In experiments on CdAl2S4 (tetragonal, I-4), the band gap is 4.2 eV (approximate). N12 gives cadmium thioaluminate [P-42m] a calculated VBM–CBM gap of 2.70 eV. M06-SX gives Sn2Cu [Fm-3m] a volume of 22.1 A^3/atom.